First-principles data

We ran r2SCAN+D4 on the (100) surface of InAl4P4As (Imm2) (7.9 Å film) and found that its E_surf is 1.0 J/m2.
When a (110)-oriented surface of tetragonal In4Zr5Hf (P4/mmm, #123) (t_film = 4.4 Å) is calculated with HISS (remark: doubtful: it includes the strain energy of another functional's geometry), the E_surf is 1.6 J/m2.